DFT results

* monoclinic ZrTiPSe2 (space group P2/m): MACE-MPA-0 (machine-learned potential) (remark: doubtful: it includes the strain energy of another functional's geometry) energy of mixing ΔE_mix (reference states: Ti2PSe2 and Zr2PSe2, both in space group R-3m) 14.70 meV/atom
* monoclinic LaIn2BiTe4 (space group P2/m), +2.4% biaxial strain parallel to (001): HISS (remark: doubtful: so small a gap may close between the k-points) theoretical band gap E_g 0.08 eV
* tetragonal Mg2TaIn (space group P4/mmm): SOGGA11 N(E) within ~0.2 eV of E_F 0.422 states/eV per atom, Fermi-surface average of v_F 4.761 10⁵ m/s, VRH shear modulus G 45.78 GPa, Hill-averaged Young's modulus 113.0 GPa, elastic tensor component C11 126.4 GPa, elastic tensor component C12 57.25 GPa
* NaAlAsH (space group P63mc): HSE06 frequency of the lowest Γ-point optical mode (negative values denote imaginary frequencies) 57.11 cm-1